DFT results

MACE-MPA-0 (machine-learned potential) gives Ga2 O4 Sr1 (Fd-3m, #227) a shear modulus (Hill average) of 28.90 GPa, a Young's modulus (Hill average) of 80.38 GPa, an elastic constant C11 of 133.1 GPa, an elastic constant C12 of 117.2 GPa, an elastic constant C44 of 63.09 GPa and a highest zone-centre vibration of the computed cell of 654.8 cm⁻¹.

PET-MAD-S 1.6 (machine-learned potential) gives Cd2 P3 Sb1 Sn2 (C2, #5) a shear modulus (Hill average) of 24.77 GPa, a Young's modulus (Hill average) of 64.64 GPa, a Poisson's ratio (Hill average) of 0.305, a longitudinal speed of sound in a polycrystal of 4.160 km/s, a transverse speed of sound in a polycrystal of 2.205 km/s and an elastic Debye temperature of 242.8 K.

SevenNet-l3i5 (machine-learned potential) gives Ag1 Ge1 In1 O4 (I-4, #82) a shear modulus (Hill average) of 12.77 GPa, a Young's modulus (Hill average) of 35.52 GPa, an elastic constant C11 of 77.74 GPa, an elastic constant C12 of 49.84 GPa, an elastic constant C13 of 48.92 GPa and an elastic constant C33 of 53.78 GPa.

MACE-MPA-0 (machine-learned potential) gives Al4 Ir1 Ni1 Rh2 (R-3m, #166) (remark: doubtful: the cell is unstable against strain in DFT) a shear modulus (Hill average) of 79.86 GPa, a Young's modulus (Hill average) of 211.6 GPa, an elastic constant C11 of 333.7 GPa, an elastic constant C12 of 144.4 GPa, an elastic constant C13 of 123.8 GPa and an elastic constant C33 of 359.1 GPa.

CHGNet 0.3.0 (machine-learned potential) predicts that BaFeNiP2O8 (R3) has a shear modulus (Hill average) of 28.21 GPa, a Young's modulus (Hill average) of 72.71 GPa, a highest zone-centre vibration of the computed cell of 1064 cm⁻¹, an energy of mixing from BaFe2P2O8 and BaNi2P2O8 in the R-3 structure of -10.27 meV/atom, a Poisson's ratio (Hill average) of 0.289 and a longitudinal speed of sound in a polycrystal of 4.638 km/s.

DFT-r2SCAN gives Co1 Cu2 Ru1 (P4/mmm, #123) (remark: doubtful) a shear modulus (Hill average) of 49.15 GPa, a Young's modulus (Hill average) of 135.9 GPa, an elastic constant C11 of 284.1 GPa, an elastic constant C12 of 147.2 GPa, an elastic constant C13 of 159.0 GPa and an elastic constant C33 of 244.3 GPa.

PET-OMat-S (machine-learned potential) predicts that Cu1 Ir4 Pd3 (C222, #21) has a shear modulus (Hill average) of 99.33 GPa, a Young's modulus (Hill average) of 263.7 GPa, a highest zone-centre vibration of the computed cell of 236.6 cm⁻¹, an energy of mixing from IrCu and IrPd in the I41/amd structure of -11.06 meV/atom, a Poisson's ratio (Hill average) of 0.328 and a longitudinal speed of sound in a polycrystal of 4.832 km/s.

MACE-MPA-0 (machine-learned potential) gives Ga1 Ir2 Ti8 (C2/m, #12) a shear modulus (Hill average) of 44.65 GPa, a Young's modulus (Hill average) of 121.0 GPa, a Poisson's ratio (Hill average) of 0.355, a longitudinal speed of sound in a polycrystal of 4.984 km/s, a transverse speed of sound in a polycrystal of 2.362 km/s and an elastic Debye temperature of 315.4 K.

PET-OMAD-S (machine-learned potential) gives Ga1 Ge2 Hf3 Ir3 (P-62m, #189) a shear modulus (Hill average) of 84.57 GPa, a Young's modulus (Hill average) of 221.3 GPa, an elastic constant C11 of 322.1 GPa, an elastic constant C12 of 132.8 GPa, an elastic constant C13 of 142.6 GPa and an elastic constant C33 of 257.9 GPa.

EAM (force field) predicts that Ag2 Cu4 Ni1 (R3m, #160) has a shear modulus (Hill average) of 29.63 GPa, a Young's modulus (Hill average) of 81.97 GPa, an elastic constant C11 of 153.3 GPa, an elastic constant C12 of 89.25 GPa, an elastic constant C13 of 89.67 GPa and an elastic constant C33 of 224.4 GPa.

SevenNet-l3i5 (machine-learned potential) gives Al3 Zn4 (P6_3/m, #176) a shear modulus (Hill average) of 11.17 GPa, a Young's modulus (Hill average) of 31.84 GPa, an elastic constant C11 of 104.8 GPa, an elastic constant C12 of 77.76 GPa, an elastic constant C13 of 63.05 GPa and an elastic constant C33 of 67.29 GPa.

SevenNet-0 (machine-learned potential) predicts that Sc4Co3RuC8 (I-42m) has a shear modulus (Hill average) of 61.43 GPa, a Young's modulus (Hill average) of 165.9 GPa, a highest zone-centre vibration of the computed cell of 1216 cm⁻¹, an energy of mixing from ScRuC2 and ScCoC2 in the P4/nmm structure of -4.243 meV/atom, a Poisson's ratio (Hill average) of 0.350 and a longitudinal speed of sound in a polycrystal of 7.006 km/s.